Simulation summary

| Formula | Space group | Functional | Maximum local magnetic moment [Bohr magnetons] | Saturation magnetisation μ_0M_s [T] | Absolute spin polarisation at the Fermi level [%] | Lowest energy among non-FM spin configurations, referenced to FM [meV per magnetic atom] |
|---|---|---|---|---|---|---|
| Gd5Ag2Au8In5 intermetallic | I4/mmm | r2SCAN meta-GGA | 7.09 | 0.59 | 16 | -1 |